First-principles data

compound & case & functional & remark & result \\
\hline
the reaction C2H5* → CH3* + CH2* on Al/Rh-terminated RhAl(110) & - & r²SCAN+rVV10//rev-vdW-DF2 & the same calculation in rev-vdW-DF2 missed its lab check & E$_{TS}$ − E$_{IS}$, with the adsorbed reactant as initial state 1.28 eV \\
a-SiO$_2$ (4.1 OH/nm²) & reaction RuCpEt(CO)2 → Ru(C5H5)Et(CO)* + CO (RuCpEt(CO)2 = dicarbonyl(cyclopentadienyl)(ethyl)ruthenium) at a full inhibitor layer of (dimethylamino)trimethylsilane (bound by SiMe3(NMe2) + H* → SiC3H9* + C2H7N; 2.8 per nm²), less one molecule per cell,, 1.45 nm² cell, gas at 10 Pa & transition-state theory on rev-vdW-DF2//r²SCAN+rVV10 & not checked against measurements; one patch of a glass that a learned potential made; the slab has a lower form; with estimated vibrations & log10 of the net rate per site in s⁻¹ at 150 °C, ignoring competing reactions -22.4; log10 of the net rate per site in s⁻¹ at 250 °C, ignoring competing reactions -18.3; log10 of the net rate per site in s⁻¹ at 350 °C, ignoring competing reactions -15.5 \\
intermediate in the gas-phase protonolysis reaction TaBr$_5$ + N$_2$H$_4$ → Ta(NH$_2$NH)Br$_4$ + HBr & singlet, whose only reacting bonds are the old H-N and the new Ta-N & PW6B95-D3(BJ)//ωB97X-D3(BJ) & not checked against measurements & H − H(separated reactants) at 298 K -43.4 kJ/mol \\
a 3-atom Rh cluster on monolayer MoTe2 & lowest form found, unreacted with the surface & r²SCAN+rVV10 & this method missed its lab check; an atom lies within the surface; rests on an intact structure that is metastable against reacting with the surface & energy cost of splitting off one atom as an isolated adatom -0.33 eV \\
H_i near the SiO$_2$/Si-strained Si$_{0.5}$Ge$_{0.5}$(001) interface & 5.6 Å into the amorphous SiO2 from interface 1, bonded to 1 O at charge +1, bonded to 1 Si at charge -1, Fermi level at the VBM of Si0.5Ge0.5, against H2 molecules & DFT (r2SCAN) & one site in one model; its depth differs with its charge; not checked against measurements & E$_f$ (q = -1) 1.93 eV \\
gas-phase dissociative electron attachment e⁻ + GaH2Et → GaHEt + H⁻ & - & PBE0-D3(BJ)//ωB97X-D3(BJ) & not checked against measurements & 0 K thermochemical limit for the reaction 2.68 eV \\
gaseous tris(isopropylcyclopentadienyl)lanthanum (La(iPrCp)3) & C atom (bonded to 3 H and C; the lower in binding energy of 2 such; one of 4 alike), isolated molecule & r²SCAN ΔSCF on r²SCAN+rVV10 geometries & its lab check passed, but lacked some of these elements & vacuum-referenced C 1s core-level binding energy calibrated against one experimental peak 290.16 eV; ΔBE(C 1s) vs. gas-phase CH$_4$ (reference C bonded to 4 H) -0.68 eV; initial-state term of ΔE$_B$(C 1s) relative to C attached to 4 H in CH$_4$ gas 0.32 eV; core-hole screening part of the C 1s CLS relative to C coordinated to 4 H in an isolated CH$_4$ molecule -1.00 eV \\
free-standing (-111) slab of monoclinic (P21/c) HfO$_2$ with 6 cation layers & bare, doped with 1 Nb for Hf and 1 N for O per 44 Å² cell, dopants in the second cation layer & one-shot HSE06 on r²SCAN+rVV10 orbitals and geometries & the same calculation in r2SCAN+rVV10 missed its lab check & segregation energy from the film's middle (negative if favorable) -0.177 eV per Nb \\